DFT (PBEsol) gives NbNi2 (I4/mmm) a bulk modulus of 221 GPa. DFT (PBEsol) predicts that WPt₂In (P4/mmm) has a bulk modulus of 207 GPa. DFT (PBEsol) predicts that SrMg₃Si₂ (Pn3̄m) has a bulk modulus of 44 GPa. DFT (PBEsol) gives Sr₄Y₃Sc₅O₁₆ (Pm) a bulk modulus of 140 GPa. SevenNet-0 (machine-learned potential) gives Ba3BeN2O (P4/mmm) a bulk modulus of 64 GPa. HSE06 hybrid DFT gives In₃GaP₂Sb₂ (C2/m) a bulk modulus of 61 GPa. PET-OMat-S (machine-learned potential) predicts that RhAl₃ (P6₃/mmc) has a bulk modulus of 131 GPa. PET-MAD-S 1.6 (machine-learned potential) predicts that TaWMo₂As₄ (Pmm2) has a bulk modulus of 179 GPa. BEEF-vdW gives LaIn₂BiTe₄ (P2/m) a bulk modulus of 25 GPa. MACE-MPA-0 (machine-learned potential) predicts that HgZnSe₂ (Pmc2₁) has a bulk modulus of 48 GPa. PET-OMat-S (machine-learned potential) gives InAl₅N₄Sb₂ (R3) a bulk modulus of 79 GPa. HSE06 hybrid DFT gives MgCu₂Ga (P4/mmm) a bulk modulus of 85 GPa.